DFT results

Calculations on rhombohedral ordered Sc0.5Al0.5N (No. 166) (+3.6% biaxial strain in the (10-10) plane) with MACE-MPA-0 (machine-learned potential) yield a volume of 10.6 Å³ per atom.
With PBE+U, we obtain for hexagonal ordered Hg0.5Zn0.5S (No. 186) (at 3 GPa) a calculated band gap of 0.61 eV.
Calculations on Sb4GaAlAs6 (P3m1) with DFT (PBEsol) yield a calculated band gap of 0.00 eV.
With MACE-MPA-0+D3(BJ) (machine-learned potential), we obtain for monoclinic LuNbP2I2 (No. 6) (+1.5% biaxial strain in the (100) plane) a volume of 28.8 Å³ per atom.
Calculations on barium monoferrite (BaFe2S4) (No. 87) (-1% uniaxial strain along [100]) with DFT (PBE) yield a volume of 22.3 Å³ per atom.
With MS2, we obtain for monoclinic ordered In0.25Ga0.25Al0.5As0.25P0.5Sb0.25 (No. 6) a hole mass (harmonic mean over directions) of 0.230 m_e.
Measurements on GaP (F-43m) find a formation enthalpy of -24 kcal/mol (298 K). Calculations on cubic GaP (No. 205) with DFT (PBEsol) yield a formation energy of -0.25 eV per atom.
With DFT (PBEsol), we obtain for orthorhombic WRe3B8 (No. 44) (+2.4% biaxial strain in the (001) plane) a longest distance from Re to its first shell of neighbours of 2.311 Å and a strain normal to the (001) plane of -1.159 %.
Calculations on ZrN (P63/mmc) (+0.5% uniaxial strain along [0001]) with r2SCAN meta-GGA yield a mean transverse strain of -0.089 %.
With PBE+D3(BJ), we obtain for trigonal Hf2ZrNbS8 (No. 164) (-2% biaxial strain in the (0001) plane) a strain normal to the (0001) plane of 0.634 %.
Calculations on trigonal Y3Si2Br (No. 164) (on the lattice of Y3Si2I) with DFT (PBE) yield a calculated band gap of 0.00 eV.
With DFT (PBE), we obtain for monoclinic LaYTa2O8 (No. 3) (+3% shear strain between [010] and [100]) a mean electron effective mass of 1.81 electron masses.
Calculations on tetragonal InNbO4 (No. 115) with MS2 (remark: doubtful: it includes the strain energy of another functional's geometry) yield a formation energy of -2.20 eV per atom.
Calculations on monoclinic TaNb2C3 (No. 8) with r2SCAN meta-GGA yield a formation energy of -0.60 eV per atom.
Calculations on monoclinic Nb3CrC2N2 (No. 8) with PET-OMat-S (machine-learned potential) yield a bulk modulus of 293 GPa.
With DFT (PBEsol), we obtain for monoclinic Co3Pd2 (No. 12) a net magnetic moment of 1.20 μB per atom.
With SevenNet-0 (machine-learned potential), we obtain for triclinic ordered Si0.5Ge0.5 (No. 1) (at 2.5 GPa) (remark: doubtful) a volume of 19.8 Å³ per atom.
With CHGNet 0.3.0 (machine-learned potential), we obtain for cubic Ca2AuAs (No. 225) a volume of 24.3 Å³ per atom.
Calculations on In2Ga3AlN6 (Cm) with GFN1-xTB (tight binding) yield a lowest optical phonon at the zone centre (negative if imaginary) of 66.05 cm⁻¹.
With PET-OMat-S (machine-learned potential), we obtain for HfV2O6 (C222) a volume of 20.7 Å³ per atom.
Calculations on trigonal ordered Sn1.5Ge0.5C (No. 156) with r2SCAN meta-GGA yield a density of states within about 0.2 eV of the Fermi level of 0.187 states/eV per atom.
With WC, we obtain for L12 TaIr3 a density of states within about 0.2 eV of the Fermi level of 0.367 states/eV per atom and a mean Fermi velocity of 6.068 10⁵ m/s.
With r2SCAN meta-GGA, we obtain for monoclinic ordered Rb0.5K0.5H2N (No. 6) (-0.75% uniaxial strain along [100]) an energy relative to the unstrained cell of 0.119 meV/atom and a uniaxial stress, positive in tension of -0.194 GPa.
With MACE-MPA-0+D3(BJ) (machine-learned potential), we obtain for monoclinic Lu2Si2O7 (No. 11) (remark: without LO-TO splitting) a highest zone-center phonon frequency of 1035 cm⁻¹.